r²SCAN run on InZn₄Pt₅ [P4/mmm] finished: interband ε2 averaged over 800–2500 nm = 21
r²SCAN run on InPd₇Se₂ [I4/mmm] finished: interband ε2 averaged over 800–2500 nm = 44
r²SCAN run on Sc₄SbAsTe₂ [P2/m] finished: interband ε2 averaged over 800–2500 nm = 7.5
r²SCAN run on Sn₂Au₂Ca₃ [C2/m] finished: interband ε2 averaged over 800–2500 nm = 18
r²SCAN run on Sc4Sb2TeSe [P2/m] finished: interband ε2 averaged over 800–2500 nm = 5.7
r²SCAN run on Mg2ZnSn2 [Ibam] finished: interband ε2 averaged over 800–2500 nm = 38
r²SCAN run on AgMg₆Sc [P6̄m2] finished: interband ε2 averaged over 800–2500 nm = 66
r²SCAN run on Ti5NbRu4 [P4/mmm] finished: interband ε2 averaged over 800–2500 nm = 33
r²SCAN run on Nb₃AsSe₃ [P6₃/m] finished: interband ε2 averaged over 800–2500 nm = 18
r²SCAN run on Rh₆CaSiAs₃ [P6̄m2] finished: interband ε2 averaged over 800–2500 nm = 29
r²SCAN run on TlOsSc₂ [P4/mmm] finished: interband ε2 averaged over 800–2500 nm = 19
r2SCAN+rVV10 run on Ag₃BaSb₂ [C2/m] finished: interband ε2 averaged over 800–2500 nm = 12